First-principles data

With rev-vdW-DF2, we obtain for Ni(tmeda)Cl2* + AlCl2* -> Ni(tmeda)Cl* + AlCl3* on the Al-terminated (10-11) surface of Ni2Al3 (tmeda: tetramethylethylenediamine) (remark: this method puts whole depositions too far uphill) a reaction energy at infinite separation of the adsorbed species of -0.71 eV.